Relaxed structures from a DFT study of Zr on Al's site next to interstitial N in AlN (P63mc)

They can include metastable forms and reference structures, such as a clean host or a free molecule. Learned potentials proposed many of the starting structures, and made any amorphous part.

A periodic cell (Al149N151Zr, charge +1, net moment 1 μB), relaxed in r2SCAN:
301
Lattice="15.5355 0 0 -7.7677 13.4541 0 0 0 14.9367" pbc="T T T"
Al -0.001 1.795 0.003
Al 3.106 1.794 0.001
Al 6.213 1.795 0.003
Al 9.307 1.869 0.003
Al 12.44 1.869 0.002
Al -1.543 4.504 -0.001
Al 1.555 4.475 0.001
Al 4.657 4.476 0.001
Al 7.754 4.504 -0.001
Al -0.012 7.149 0.001
Al 6.223 7.15 0.001
Al 3.106 7.155 0
Al 1.506 9.785 0.007
Al 4.705 9.786 0.008
Al 6.283 12.55 0.002
Al -6.197 12.559 0.003
Al -3.127 12.559 0.003
Al -0.072 12.55 0.002
N 3.083 13.207 1.671
N 3.11 11.874 1.804
N -0.01 1.783 1.904
N 3.106 1.786 1.901
N 6.221 1.783 1.904
N 9.277 1.907 1.911
N 12.466 1.901 1.91
N -1.533 4.509 1.899
N 1.553 4.467 1.9
N 4.658 4.467 1.9
N 7.744 4.511 1.899
N 10.873 4.513 1.907
N -0.01 7.14 1.9
N 3.106 7.139 1.899
N 6.221 7.14 1.9
N -3.106 7.183 1.902
N 9.317 7.183 1.902
N 1.501 9.739 1.902
N 4.711 9.739 1.903
N -4.662 9.871 1.9
N -1.557 9.861 1.903
N 7.769 9.862 1.903
N 0.02 12.539 1.905
N 6.191 12.539 1.905
N -6.215 12.557 1.903
N -3.109 12.557 1.903
Al 1.551 0.896 2.492
Al 4.66 0.896 2.492
Al 7.783 0.904 2.499
Al 13.964 0.903 2.5
Al -0.001 3.583 2.491
Al 3.106 3.578 2.491
Al 6.212 3.583 2.491
Al 9.289 3.673 2.505
Al 12.456 3.671 2.505
Al -1.558 6.282 2.499
Al 1.548 6.256 2.491
Al 4.663 6.256 2.491
Al 7.769 6.283 2.499
Al 10.874 6.303 2.494
Al -0.045 8.904 2.506
Al 3.106 8.917 2.495
Al 6.256 8.904 2.506
Al -3.115 8.973 2.492
Al 9.327 8.973 2.492
Al -4.662 11.661 2.495
Al -1.569 11.655 2.495
Al 7.781 11.655 2.495
Al 10.871 1.262 2.616
Al 1.425 11.474 2.551
Al 4.788 11.473 2.553
N 1.551 0.896 4.39
N 4.661 0.896 4.39
N 7.776 0.897 4.4
N 10.873 0.937 4.442
N 13.971 0.897 4.401
N -0.004 3.586 4.391
N 3.106 3.583 4.391
N 6.216 3.586 4.391
N 9.319 3.605 4.404
N 12.428 3.604 4.404
N -1.558 6.282 4.397
N 1.55 6.272 4.391
N 4.661 6.272 4.391
N 7.769 6.282 4.397
N 10.873 6.29 4.393
N -3.11 8.973 4.391
N -0.007 8.961 4.404
N 3.106 8.962 4.398
N 6.219 8.961 4.404
N 9.321 8.973 4.391
N 1.548 11.649 4.405
N 4.665 11.648 4.406
N -4.662 11.661 4.392
N -1.551 11.661 4.393
N 7.763 11.661 4.393
Al 0.001 1.794 4.98
Al 3.106 1.791 4.981
Al 6.21 1.794 4.98
Al 9.301 1.818 5.023
Al 12.446 1.817 5.022
Al -1.547 4.493 4.991
Al 1.553 4.478 4.981
Al 4.658 4.478 4.981
Al 7.759 4.493 4.991
Al 10.873 4.503 4.993
Al -3.109 7.182 4.986
Al -0.001 7.166 4.99
Al 3.106 7.161 4.982
Al 6.213 7.166 4.99
Al 9.32 7.182 4.986
Al 1.551 9.845 5.006
Al 4.66 9.844 5.006
Al -4.662 9.869 4.983
Al -1.559 9.865 4.986
Al 7.771 9.865 4.987
Al -6.214 12.559 4.982
Al -3.11 12.559 4.982
Al -0.007 12.561 4.997
Al 3.106 12.564 4.98
Al 6.219 12.561 4.998
N 0 1.794 6.877
N 3.106 1.792 6.879
N 6.211 1.794 6.877
N 9.318 1.8 6.909
N 12.429 1.8 6.909
N -1.551 4.487 6.884
N 1.553 4.481 6.88
N 4.659 4.481 6.88
N 7.763 4.487 6.885
N 10.874 4.492 6.886
N -3.108 7.179 6.883
N 0.001 7.172 6.884
N 3.106 7.17 6.879
N 6.211 7.172 6.884
N 9.319 7.179 6.883
N -4.662 9.868 6.88
N -1.556 9.867 6.881
N 1.553 9.867 6.897
N 4.659 9.866 6.898
N 7.768 9.867 6.881
N -6.216 12.558 6.878
N -3.108 12.558 6.878
N 0.003 12.556 6.893
N 3.106 12.56 6.883
N 6.209 12.556 6.894
Al 1.554 0.897 7.469
Al 4.658 0.897 7.469
Al 7.757 0.9 7.474
Al 10.873 0.897 7.488
Al 13.99 0.9 7.474
Al 0.001 3.587 7.472
Al 3.106 3.585 7.47
Al 6.21 3.587 7.472
Al 9.319 3.602 7.477
Al 12.428 3.602 7.477
Al -1.556 6.281 7.472
Al 1.553 6.272 7.471
Al 4.659 6.272 7.471
Al 7.767 6.281 7.473
Al 10.873 6.286 7.474
Al -3.111 8.971 7.472
Al -0.008 8.964 7.471
Al 3.106 8.957 7.473
Al 6.22 8.964 7.471
Al 9.322 8.971 7.472
Al -4.662 11.661 7.468
Al -1.56 11.658 7.47
Al 1.556 11.662 7.486
Al 4.656 11.662 7.486
Al 7.772 11.658 7.47
N 1.553 0.897 9.368
N 4.658 0.897 9.368
N 7.757 0.9 9.364
N 10.873 0.89 9.402
N 13.99 0.9 9.364
N 0 3.587 9.369
N 3.106 3.585 9.369
N 6.212 3.587 9.369
N 9.32 3.599 9.367
N 12.427 3.599 9.367
N -1.557 6.28 9.368
N 1.552 6.274 9.369
N 4.659 6.274 9.369
N 7.768 6.28 9.368
N 10.873 6.283 9.37
N -3.11 8.97 9.369
N -0.008 8.965 9.365
N 3.106 8.957 9.364
N 6.22 8.965 9.365
N 9.321 8.97 9.37
N -4.662 11.66 9.366
N -1.561 11.657 9.364
N 1.558 11.663 9.402
N 4.653 11.663 9.402
N 7.773 11.657 9.364
Al 9.303 1.808 9.939
Al 12.444 1.808 9.939
Al 1.549 9.844 9.941
Al 4.662 9.844 9.941
Al -0.021 12.565 9.943
Al 6.232 12.565 9.943
Al 0.005 1.796 9.961
Al 3.106 1.793 9.959
Al 6.206 1.796 9.961
Al -1.551 4.489 9.957
Al 1.553 4.481 9.959
Al 4.658 4.481 9.959
Al 7.762 4.489 9.957
Al 10.873 4.493 9.959
Al -3.109 7.178 9.958
Al -0.002 7.169 9.954
Al 3.106 7.164 9.96
Al 6.214 7.169 9.954
Al 9.32 7.178 9.958
Al -4.662 9.867 9.958
Al -1.559 9.865 9.956
Al 7.77 9.865 9.957
Al -6.211 12.558 9.956
Al -3.113 12.558 9.956
Al 3.106 12.557 10
N 9.291 1.818 11.826
N 12.456 1.818 11.826
N 1.546 9.83 11.833
N 4.665 9.83 11.833
N -0.033 12.568 11.835
N 6.244 12.568 11.835
N 0.003 1.795 11.863
N 3.106 1.793 11.859
N 6.209 1.795 11.863
N -1.547 4.49 11.853
N 1.554 4.48 11.858
N 4.658 4.48 11.858
N 7.758 4.49 11.853
N 10.873 4.49 11.857
N -3.108 7.177 11.856
N -0.002 7.164 11.85
N 3.106 7.165 11.86
N 6.213 7.164 11.85
N 9.32 7.177 11.856
N -4.662 9.868 11.857
N -1.556 9.866 11.857
N 7.768 9.866 11.857
N -6.208 12.56 11.854
N -3.116 12.56 11.854
N 3.106 12.552 11.993
Al 1.555 0.897 12.448
Al 4.656 0.897 12.448
Al 7.762 0.903 12.442
Al 13.985 0.903 12.442
Al 10.874 0.999 12.372
Al 0 3.589 12.447
Al 3.106 3.585 12.447
Al 6.211 3.589 12.447
Al 9.311 3.609 12.442
Al 12.436 3.609 12.442
Al -1.557 6.279 12.443
Al 1.55 6.27 12.446
Al 4.661 6.27 12.446
Al 7.768 6.279 12.443
Al 10.873 6.285 12.447
Al -0.016 8.947 12.44
Al 6.227 8.947 12.441
Al -3.112 8.968 12.446
Al 3.106 8.954 12.439
Al 9.323 8.968 12.446
Al 1.466 11.608 12.37
Al 4.745 11.608 12.371
Al -4.662 11.66 12.446
Al -1.577 11.658 12.444
Al 7.788 11.658 12.444
N 10.874 1.127 14.232
N -0.002 3.585 14.35
N 3.106 3.583 14.347
N 6.214 3.585 14.35
N 9.304 3.639 14.34
N 12.443 3.639 14.34
N -1.56 6.281 14.34
N 1.55 6.27 14.347
N 4.661 6.27 14.347
N 7.772 6.281 14.34
N 10.873 6.293 14.346
N -0.034 8.926 14.337
N 6.245 8.926 14.337
N -3.115 8.969 14.346
N 3.106 8.969 14.349
N 9.327 8.969 14.346
N 1.354 11.54 14.262
N 4.857 11.541 14.262
N -4.662 11.659 14.346
N -1.597 11.654 14.347
N 7.808 11.654 14.347
N 1.551 0.897 14.35
N 4.661 0.897 14.35
N 7.783 0.893 14.356
N 13.964 0.893 14.356
Zr 3.104 12.522 14.665
Al 10.873 4.508 14.932
Al -3.109 7.179 14.935
Al 9.32 7.179 14.935
Al -4.662 9.867 14.935
Al -1.566 9.855 14.933
Al 7.778 9.855 14.933

A periodic cell (Al149N151Zr), relaxed in r2SCAN:
301
Lattice="15.5355 0 0 -7.7677 13.4541 0 0 0 14.9367" pbc="T T T"
Al 0.002 1.796 0.007
Al 3.105 1.797 0.003
Al 6.21 1.796 0.004
Al 9.298 1.864 0
Al 12.45 1.864 0.021
Al -1.542 4.503 0.002
Al 1.556 4.483 0.004
Al 4.657 4.484 0.003
Al 7.755 4.502 0.002
Al -3.107 7.175 -0.001
Al -0.011 7.156 0.002
Al 3.106 7.172 0.007
Al 6.224 7.159 0.006
Al 9.322 7.176 -0.001
Al 1.503 9.812 0.021
Al 4.707 9.797 0.026
Al -4.661 9.865 -0.001
Al 7.783 9.857 0
Al -0.073 12.542 0
Al -6.195 12.556 0.006
Al -3.129 12.558 0.002
Al 6.297 12.55 0.026
N 2.938 11.799 1.795
N 3.679 13.082 1.795
N 0.008 1.793 1.904
N 3.111 1.795 1.902
N 6.219 1.791 1.905
N 9.308 1.833 1.904
N 12.503 1.94 1.909
N -1.528 4.517 1.901
N 1.559 4.481 1.902
N 4.661 4.48 1.902
N 7.759 4.491 1.902
N 10.874 4.502 1.906
N -0.016 7.136 1.901
N 6.231 7.147 1.904
N -3.108 7.176 1.903
N 3.111 7.168 1.904
N 9.323 7.172 1.901
N 1.464 9.727 1.909
N 4.742 9.782 1.906
N 7.798 9.848 1.902
N -4.657 9.865 1.901
N -1.57 9.858 1.906
N -0.041 12.548 1.904
N 6.327 12.528 1.906
N -6.181 12.556 1.904
N -3.117 12.561 1.902
Al 1.557 0.894 2.49
Al 4.66 0.898 2.492
Al 7.773 0.893 2.5
Al 13.975 0.883 2.48
Al 0.004 3.587 2.49
Al 3.108 3.586 2.491
Al 6.212 3.587 2.492
Al 9.308 3.625 2.499
Al 12.462 3.671 2.51
Al -1.557 6.28 2.501
Al 1.555 6.275 2.49
Al 4.664 6.276 2.49
Al 7.774 6.274 2.498
Al 10.873 6.289 2.495
Al -0.056 8.897 2.51
Al 6.261 8.932 2.504
Al -3.118 8.965 2.495
Al 3.115 8.981 2.48
Al 9.336 8.96 2.494
Al 4.72 11.625 2.464
Al 7.823 11.638 2.504
Al -4.654 11.656 2.498
Al -1.592 11.652 2.499
Al 10.929 1.152 2.554
Al 1.36 11.485 2.554
N 1.554 0.895 4.391
N 4.659 0.897 4.392
N 7.766 0.897 4.401
N 10.865 0.934 4.42
N 13.975 0.896 4.39
N -0.001 3.589 4.392
N 3.107 3.587 4.391
N 6.213 3.589 4.392
N 9.318 3.597 4.398
N 12.43 3.608 4.409
N -1.558 6.28 4.401
N 1.551 6.278 4.392
N 4.662 6.278 4.391
N 7.771 6.278 4.397
N 10.874 6.283 4.395
N -3.112 8.967 4.395
N -0.017 8.957 4.409
N 3.104 8.975 4.39
N 6.227 8.962 4.404
N 9.327 8.965 4.394
N 1.516 11.649 4.42
N -4.659 11.657 4.397
N -1.564 11.658 4.398
N 4.66 11.66 4.374
N 7.78 11.652 4.405
Al 3.102 12.56 4.949
Al -0.002 1.792 4.972
Al 3.104 1.795 4.98
Al 6.208 1.797 4.981
Al 9.307 1.808 5.004
Al 12.439 1.808 4.998
Al -1.547 4.49 4.992
Al 1.554 4.484 4.979
Al 4.658 4.486 4.98
Al 7.762 4.489 4.986
Al 10.872 4.494 4.99
Al -3.11 7.176 4.987
Al -0.002 7.166 4.992
Al 3.107 7.177 4.972
Al 6.215 7.172 4.985
Al 9.321 7.176 4.986
Al 1.546 9.849 4.998
Al -4.662 9.865 4.986
Al -1.563 9.863 4.99
Al 4.664 9.868 4.968
Al 7.775 9.861 4.988
Al -6.211 12.558 4.985
Al -3.114 12.559 4.986
Al -0.02 12.562 5.004
Al 6.213 12.553 4.968
N 0 1.795 6.873
N 3.105 1.795 6.879
N 6.208 1.797 6.879
N 9.315 1.798 6.898
N 12.427 1.797 6.893
N -1.551 4.486 6.887
N 1.553 4.484 6.879
N 4.658 4.485 6.879
N 7.763 4.486 6.883
N 10.871 4.489 6.886
N -3.109 7.176 6.885
N -0.001 7.172 6.887
N 3.106 7.174 6.873
N 6.212 7.173 6.883
N 9.32 7.176 6.884
N -4.662 9.866 6.884
N -1.559 9.866 6.886
N 1.549 9.865 6.893
N 4.66 9.87 6.877
N 7.771 9.864 6.884
N -6.213 12.56 6.883
N -3.111 12.56 6.883
N -0.007 12.559 6.898
N 3.102 12.56 6.866
N 6.21 12.555 6.877
Al 1.552 0.899 7.467
Al 4.656 0.899 7.47
Al 7.757 0.902 7.473
Al 10.872 0.893 7.472
Al 13.986 0.896 7.461
Al 0.002 3.586 7.469
Al 3.106 3.588 7.469
Al 6.209 3.59 7.47
Al 9.318 3.596 7.473
Al 12.428 3.595 7.47
Al -1.555 6.279 7.473
Al 1.555 6.277 7.469
Al 4.657 6.278 7.467
Al 7.766 6.28 7.471
Al 10.873 6.281 7.474
Al -3.111 8.969 7.474
Al -0.007 8.966 7.47
Al 3.109 8.965 7.461
Al 6.214 8.969 7.461
Al 9.321 8.969 7.473
Al -4.663 11.66 7.471
Al -1.563 11.658 7.473
Al 1.555 11.663 7.472
Al 4.654 11.664 7.466
Al 7.768 11.659 7.461
N 1.553 0.899 9.367
N 4.657 0.899 9.369
N 7.757 0.902 9.365
N 10.872 0.891 9.387
N 13.987 0.9 9.357
N 0.001 3.587 9.368
N 3.106 3.588 9.369
N 6.21 3.589 9.369
N 9.319 3.596 9.367
N 12.427 3.595 9.365
N -1.556 6.279 9.369
N 1.554 6.277 9.368
N 4.658 6.277 9.367
N 7.767 6.28 9.367
N 10.873 6.281 9.371
N -3.11 8.969 9.371
N -0.007 8.966 9.365
N 3.107 8.963 9.357
N 6.216 8.967 9.359
N 9.322 8.969 9.37
N -4.662 11.659 9.367
N -1.563 11.658 9.367
N 1.557 11.664 9.387
N 4.653 11.664 9.384
N 7.77 11.659 9.359
Al 9.307 1.804 9.943
Al 12.439 1.802 9.941
Al 1.552 9.852 9.941
Al 4.661 9.853 9.94
Al -0.016 12.563 9.943
Al 6.225 12.563 9.94
Al 0.002 1.795 9.959
Al 3.104 1.795 9.959
Al 6.207 1.798 9.961
Al -1.551 4.487 9.955
Al 1.553 4.484 9.959
Al 4.657 4.486 9.959
Al 7.763 4.488 9.957
Al 10.874 4.488 9.957
Al -3.109 7.176 9.959
Al -0.001 7.172 9.955
Al 3.106 7.172 9.959
Al 6.213 7.174 9.952
Al 9.32 7.176 9.958
Al -4.662 9.867 9.958
Al -1.558 9.865 9.957
Al 7.768 9.866 9.951
Al -6.214 12.559 9.952
Al -3.113 12.559 9.957
Al 3.105 12.558 9.991
N 9.297 1.813 11.833
N 12.449 1.811 11.831
N 6.213 7.168 11.849
N 1.548 9.839 11.831
N 4.665 9.84 11.833
N -6.209 12.561 11.849
N -0.03 12.568 11.833
N 6.238 12.566 11.833
N 0.001 1.795 11.86
N 3.105 1.796 11.859
N 6.208 1.797 11.862
N -1.547 4.489 11.85
N 1.554 4.484 11.858
N 4.658 4.485 11.859
N 7.759 4.49 11.853
N 10.873 4.487 11.855
N -3.108 7.176 11.856
N -0.001 7.167 11.85
N 3.106 7.173 11.86
N 9.32 7.175 11.856
N -4.661 9.867 11.856
N -1.557 9.866 11.855
N 7.769 9.865 11.85
N -3.116 12.561 11.853
N 3.107 12.557 11.961
Al 1.554 0.897 12.448
Al 4.655 0.898 12.449
Al 7.761 0.9 12.442
Al 13.984 0.9 12.447
Al 10.873 0.978 12.396
Al 0.001 3.589 12.448
Al 3.105 3.588 12.448
Al 6.21 3.591 12.449
Al 9.313 3.605 12.444
Al 12.436 3.603 12.443
Al -1.555 6.279 12.443
Al 1.552 6.276 12.448
Al 4.661 6.278 12.448
Al 7.766 6.28 12.445
Al 10.874 6.282 12.447
Al -3.111 8.968 12.447
Al -0.01 8.954 12.443
Al 3.105 8.966 12.447
Al 6.224 8.955 12.442
Al 9.323 8.968 12.445
Al 1.482 11.621 12.396
Al 4.727 11.621 12.39
Al -4.663 11.66 12.445
Al -1.573 11.658 12.444
Al 7.785 11.658 12.442
N 1.554 0.896 14.349
N 4.658 0.898 14.35
N 10.868 1.121 14.266
N 0.002 3.589 14.349
N 3.107 3.587 14.348
N 6.212 3.588 14.35
N 9.303 3.636 14.343
N 12.445 3.636 14.336
N -1.558 6.281 14.339
N 1.553 6.276 14.349
N 4.661 6.277 14.349
N 7.771 6.28 14.342
N 10.875 6.287 14.345
N -0.034 8.93 14.336
N 6.247 8.932 14.335
N -3.115 8.964 14.345
N 9.33 8.964 14.342
N 1.356 11.553 14.266
N 4.847 11.552 14.276
N 7.816 11.649 14.335
N -4.661 11.656 14.342
N -1.604 11.651 14.343
N 7.773 0.893 14.353
N 13.972 0.894 14.355
N 3.105 8.979 14.355
Zr 3.133 12.542 14.8
Al 10.878 4.501 14.934
Al -1.566 9.855 14.934

A periodic cell (Al149N151Zr, charge -2), relaxed in r2SCAN:
301
Lattice="15.5355 0 0 -7.7677 13.4541 0 0 0 14.9367" pbc="T T T"
Al 0.03 1.797 0.007
Al 3.062 1.803 0.008
Al -1.532 4.517 0.009
Al 1.549 4.486 0.01
Al 4.63 4.518 0.008
Al -0.018 7.139 0.009
Al 3.119 7.147 0.007
Al 6.227 7.152 0.001
Al -6.188 12.557 0.001
Al 6.025 1.903 0.075
Al 12.596 1.905 0.071
Al 1.541 9.664 0.071
N 0.01 1.798 1.912
N 3.083 1.803 1.913
N 9.322 1.78 1.857
N -1.542 4.495 1.914
N 1.549 4.486 1.913
N 4.64 4.5 1.913
N 7.758 4.481 1.898
N 10.878 4.478 1.895
N -3.105 7.174 1.902
N -0.004 7.159 1.914
N 3.108 7.164 1.912
N 6.215 7.169 1.906
N 9.322 7.173 1.898
N -4.658 9.866 1.898
N -1.547 9.866 1.895
N 4.667 9.858 1.901
N 7.774 9.862 1.9
N -6.209 12.559 1.906
N -3.109 12.566 1.898
N 0.012 12.563 1.857
N 6.224 12.555 1.901
N 6.138 1.837 1.971
N 12.486 1.824 1.964
N 1.556 9.801 1.964
N 3.107 12.556 1.989
Al 7.746 0.909 2.405
Al 9.317 3.562 2.448
Al -1.534 11.676 2.448
Al 1.551 0.896 2.503
Al 4.631 0.898 2.511
Al 10.879 0.932 2.468
Al 14.003 0.893 2.515
Al 0 3.589 2.503
Al 3.1 3.591 2.503
Al 6.197 3.612 2.511
Al 12.437 3.608 2.51
Al -1.556 6.279 2.502
Al 1.552 6.277 2.503
Al 4.66 6.28 2.503
Al 7.772 6.269 2.483
Al 10.874 6.27 2.478
Al -3.101 8.973 2.478
Al -0.014 8.951 2.51
Al 3.12 8.952 2.515
Al 6.222 8.963 2.489
Al 9.328 8.965 2.485
Al 1.525 11.638 2.468
Al -4.651 11.66 2.483
Al 4.675 11.651 2.503
Al 7.777 11.655 2.489
N 7.759 0.901 4.349
N 1.55 0.895 4.401
N 4.64 0.893 4.404
N 10.879 0.909 4.379
N 13.993 0.89 4.409
N -0.001 3.587 4.403
N 3.103 3.589 4.403
N 6.206 3.606 4.404
N 9.319 3.589 4.366
N 12.432 3.6 4.403
N -1.555 6.279 4.401
N 1.553 6.279 4.403
N 4.66 6.281 4.401
N 7.769 6.281 4.385
N 10.875 6.28 4.382
N -3.109 8.968 4.382
N -0.01 8.959 4.403
N 3.118 8.963 4.409
N 6.219 8.966 4.391
N 9.323 8.968 4.386
N 1.545 11.65 4.379
N -4.663 11.657 4.385
N -1.557 11.66 4.366
N 4.674 11.652 4.398
N 7.772 11.656 4.391
Al 6.212 1.795 4.949
Al 9.312 1.791 4.947
Al -0.003 12.565 4.947
Al 3.102 12.56 4.944
Al 0.001 1.793 4.994
Al 3.102 1.794 4.993
Al 12.428 1.796 4.971
Al -1.555 4.487 4.993
Al 1.551 4.485 4.992
Al 4.657 4.488 4.993
Al 7.771 4.484 4.969
Al 10.868 4.484 4.969
Al -3.111 7.177 4.978
Al -0.004 7.174 4.993
Al 3.107 7.174 4.994
Al 6.218 7.173 4.981
Al 9.323 7.174 4.973
Al -4.659 9.865 4.973
Al -1.557 9.872 4.969
Al 1.551 9.865 4.971
Al 4.667 9.863 4.99
Al 7.772 9.863 4.978
Al -6.211 12.554 4.981
Al -3.106 12.554 4.969
Al 6.22 12.553 4.989
N 9.318 1.797 6.85
N -0.004 12.557 6.85
N 3.109 12.555 6.85
N 0 1.795 6.889
N 3.102 1.796 6.888
N 6.207 1.797 6.851
N 12.428 1.795 6.869
N -1.554 4.486 6.888
N 1.55 4.486 6.888
N 4.655 4.487 6.888
N 7.764 4.488 6.865
N 10.875 4.488 6.865
N -3.109 7.176 6.877
N -0.002 7.174 6.888
N 3.105 7.174 6.889
N 6.214 7.174 6.879
N 9.321 7.175 6.874
N -4.661 9.865 6.874
N -1.557 9.863 6.865
N 1.552 9.865 6.869
N 4.663 9.862 6.883
N 7.77 9.864 6.876
N -6.214 12.557 6.879
N -3.113 12.558 6.865
N 6.219 12.556 6.883
Al 7.762 0.9 7.441
Al 9.319 3.589 7.448
Al -1.557 11.66 7.448
Al 1.552 0.896 7.478
Al 4.666 0.899 7.464
Al 10.869 0.893 7.453
Al 13.974 0.9 7.472
Al -0.003 3.588 7.48
Al 3.105 3.589 7.479
Al 6.215 3.581 7.464
Al 12.422 3.584 7.469
Al -1.557 6.28 7.476
Al 1.551 6.28 7.48
Al 4.66 6.279 7.478
Al 7.769 6.275 7.467
Al 10.874 6.276 7.468
Al -3.106 8.971 7.468
Al 0 8.976 7.469
Al 3.1 8.973 7.472
Al 6.217 8.967 7.47
Al 9.324 8.967 7.469
Al -4.658 11.66 7.467
Al 1.554 11.666 7.453
Al 4.656 11.662 7.463
Al 7.77 11.658 7.47
N 7.759 0.901 9.319
N 10.868 0.89 9.343
N 9.319 3.609 9.329
N -1.574 11.651 9.329
N 1.556 11.668 9.343
N 1.55 0.897 9.373
N 4.662 0.9 9.361
N 13.975 0.901 9.365
N -0.002 3.589 9.373
N 3.102 3.59 9.372
N 6.212 3.584 9.361
N 12.423 3.584 9.364
N -1.556 6.279 9.372
N 1.551 6.279 9.373
N 4.658 6.28 9.373
N 7.767 6.28 9.362
N 10.875 6.28 9.364
N -3.109 8.967 9.364
N 0 8.975 9.364
N 3.099 8.972 9.365
N 6.22 8.964 9.364
N 9.323 8.968 9.367
N -4.663 11.659 9.362
N 4.67 11.654 9.355
N 7.775 11.656 9.364
Al 9.308 1.805 9.926
Al 4.659 9.859 9.947
Al -0.017 12.562 9.926
Al 6.219 12.561 9.947
Al -0.009 1.794 9.965
Al 3.112 1.793 9.962
Al 6.231 1.784 9.985
Al 12.403 1.784 9.982
Al -1.562 4.48 9.963
Al 1.55 4.486 9.967
Al 4.663 4.48 9.962
Al 7.765 4.48 9.954
Al 10.869 4.48 9.957
Al -3.11 7.176 9.962
Al -0.001 7.184 9.963
Al 3.102 7.182 9.965
Al 6.216 7.172 9.96
Al 9.321 7.171 9.959
Al -4.658 9.867 9.959
Al -1.553 9.873 9.957
Al 1.549 9.892 9.982
Al 7.769 9.865 9.959
Al -6.211 12.557 9.96
Al -3.104 12.561 9.954
Al 3.11 12.555 9.974
N 9.293 1.882 11.761
N 7.75 4.501 11.849
N 4.676 9.829 11.838
N -0.091 12.536 11.761
N 3.179 12.515 11.85
N -3.131 12.564 11.849
N 6.254 12.562 11.838
N -0.007 1.796 11.86
N 3.101 1.799 11.856
N 6.223 1.788 11.866
N 12.4 1.784 11.863
N -1.556 4.484 11.856
N 1.548 4.487 11.864
N 4.652 4.486 11.856
N 10.879 4.497 11.854
N -3.11 7.176 11.86
N -0.001 7.177 11.856
N 3.101 7.179 11.86
N 6.216 7.168 11.856
N 9.321 7.175 11.858
N -4.66 9.866 11.858
N -1.563 9.855 11.854
N 1.547 9.894 11.863
N 7.774 9.862 11.859
N -6.208 12.558 11.856
Al 1.551 0.899 12.444
Al 13.953 0.902 12.449
Al -0.007 3.588 12.45
Al 3.105 3.588 12.449
Al 9.309 3.599 12.426
Al -1.554 6.278 12.444
Al 1.55 6.284 12.45
Al 4.657 6.279 12.444
Al 3.088 8.991 12.449
Al 6.222 8.954 12.447
Al 9.328 8.965 12.449
Al 4.717 11.627 12.382
Al -1.57 11.664 12.426
Al 7.784 11.66 12.447
Al 4.675 0.907 12.455
Al 10.726 0.888 12.545
Al 6.212 3.569 12.455
Al 12.42 3.568 12.455
Al 7.766 6.272 12.451
Al 10.877 6.274 12.452
Al -3.103 8.969 12.452
Al 0.012 8.986 12.455
Al -4.657 11.664 12.451
Al 1.486 11.792 12.545
Al 7.856 0.845 12.584
N 9.284 0.021 13.613
N 1.547 0.892 14.345
N 9.305 3.578 14.323
N -1.557 6.28 14.344
N 4.661 6.286 14.345
N 6.248 8.933 14.349
N 9.336 8.96 14.349
N 4.827 11.564 14.271
N 7.816 11.648 14.349
N -1.554 11.678 14.323
N 4.566 0.915 14.354
N 14.05 0.896 14.357
N 11.114 1.168 14.427
N 0.006 3.592 14.357
N 3.09 3.597 14.356
N 6.151 3.659 14.354
N 12.484 3.658 14.354
N 1.552 6.27 14.357
N 7.775 6.267 14.35
N 10.877 6.271 14.352
N -0.033 8.885 14.354
N 3.142 8.91 14.357
N -3.1 8.97 14.352
N 1.438 11.316 14.427
N -4.647 11.658 14.351
N 7.462 1.073 14.491
Al 9.269 1.678 14.803
Zr 3.046 12.592 14.789
Al 0.073 12.659 14.803
Al 10.868 4.45 14.92
Al 7.759 4.454 14.924
Al -3.107 7.175 14.933
Al 9.326 7.162 14.932
Al 4.694 9.815 14.929
Al -4.647 9.868 14.932
Al -1.527 9.888 14.92
Al 7.785 9.856 14.932
Al -3.086 12.579 14.924
Al 6.274 12.553 14.929
